Simulation summary

With DFT (r2SCAN), we obtain for MgK2I2Br2 in I4/mmm a modulus of rigidity (G) of 9 GPa and a Young's modulus E of 23 GPa.
With DFT (r2SCAN), we obtain for Au2Ti6N5 in P4/mmm a V/N of 12.0 A^3/atom.
Calculations on neutral v_Te in TlHg5K9Te5 in P42/m (at the Te-rich extreme) with r2SCAN+rVV10 yield an E_f of 3.08 eV.
Calculations on CaAuTlIn in Pmma with DFT (r2SCAN) yield a bulk modulus of 55 GPa.
Calculations on the (111) facet of strontium nitrate (Sr(NO3)2) in Pa-3 with DFT (PBEsol) yield a surface energy of 0.20 J m-2.
With HSEsol, we obtain for Be2GeSi7O18 in P1 a calculated lowest direct bandgap of 7.21 eV, a density of 2.88 g cm⁻³ and a decomposition energy (negative if stable) of 38 meV atom⁻¹.
With DFT (r2SCAN), we obtain for O_i in niobium diantimonide (NbSb2) in C2/m (remark: in a cell of 18 atoms) a binding energy Eb of one inserted O atom of 1.56 eV and a volume occupied by a single inserted O atom of 9.6 Å³.
Calculations on Al7Sb2Te8 in C2 with r2SCAN+rVV10 yield a total magnetic moment per atom of 0.00 Bohr magnetons per atom.
With r2SCAN+rVV10, we obtain for SrBa2TeO6 in I4/m a ΔHf of -2.65 eV per atom.
Calculations on Pd4YLaBa2 in Pm with DFT (r2SCAN) yield a density of 7.07 g cm⁻³, a decomposition energy (negative if stable) of 14 meV atom⁻¹, an atomisation energy per atom of 4.29 eV per atom and a N(EF) of 0.62 per eV per atom.
With DFT (r2SCAN), we obtain for CsCa3O in Amm2 a site magnetic moment (max.) of 0.06 μB, a μ0M of 0.00 T and an abs((N_↑ − N_↓)/(N_↑ + N_↓)) at EF of 0.00 %.
With DFT (r2SCAN), we obtain for CaMg2AsP in P2/c a V/N of 22.3 A^3/atom.